Simulation summary

compound & case & theory & remark & log10 of the rate constant of desorption of the gaseous product in s⁻¹ (250 °C) & log10 of the reaction probability per collision (250 °C) \\
\hline
methylated amorphous SiO2 (a model of SiOCH), with 2.8 Si-CH3 and 1.4 OH per nm² & reaction O-[C3H9Si]* + AlCl3 → O-AlCl2* + [C3H9Si]Cl at a full inhibitor layer of (dimethylamino)trimethylsilane (bound by SiMe3(NMe2) + H* → SiC3H9* + C2H7N; 0.7 per nm²), 1.45 nm² cell, gas at 10 Pa & transition-state theory on r2SCAN+rVV10 & not checked against measurements; one patch of a glass that a learned potential made; the slab may have a lower form; with estimated vibrations & 9.5 & -7.0 \\